IrAl (Pm-3m), Mg migration by the vacancy mechanism, on Al's site, paired with a vacancy of Al by PBEsol on r2SCAN geometries (remark: the same calculation in r2SCAN missed its lab check) => activation energy of diffusion at a fixed vacancy concentration 2.78 eV
amorphous Ga-Zn-O with Ga:Zn = 1:2, O atom (bonded to 1 Ga and 3 Zn; 3.41 Å from the defect) at an O vacancy (charge +2; the missing O was bonded to 1 Ga and 2 Zn; nearest metals Zn at 1.8 Å, Ga at 1.9 Å, Zn at 2.2 Å, Ga at 3.1 Å and Zn at 3.4 Å) by HSE06 on r2SCAN geometries (remark: such values missed their lab check; a learned potential made the glass; includes a lasting rearrangement of the glass) => ¹⁷O NMR quadrupolar coupling parameter C_Q 3.26 MHz
corundum (aluminum(III) oxide), nitrogen at an interstitial site, net spin 0 μB at charge +3 and 1 μB at charge +2 by DFT (r2SCAN) (remark: the same atoms are lower as another defect; a lower electronic state was found; such values missed their lab check) => energy released on relaxing charge state +3 from the equilibrium geometry of charge state +2 to its own 1.63 eV, SHR in charge state +3, from the geometry of charge state +2 25, effective harmonic phonon energy of the q = +3 potential energy curve in the +3/+2 configuration coordinate diagram 57 meV, energy released on relaxing charge state +2 from the equilibrium geometry of charge state +3 to its own 5.15 eV, SHR in charge state +2, from the geometry of charge state +3 110, effective harmonic phonon energy of the q = +2 potential energy curve in the +3/+2 configuration coordinate diagram 46 meV
missing Si atom near the Al₂O₃/4H-SiC(0001) interface, 5.9 Å into the 4H-SiC from interface 1, the Si face, (0001), of 4H-SiC against Al2O3, at a site bonded to 4 C by TASK (remark: one site in one model; the defect moves or rebonds away from this site; the same calculation in HSE06 missed its lab check) => thermodynamic charge-state transition energy (+2/+1) measured from the valence band top of 4H-SiC 1.08 eV, thermodynamic charge-state transition energy (+1/0) measured from the valence band top of 4H-SiC 1.82 eV, thermodynamic charge-state transition energy (0/-1) measured from the valence band top of 4H-SiC 1.02 eV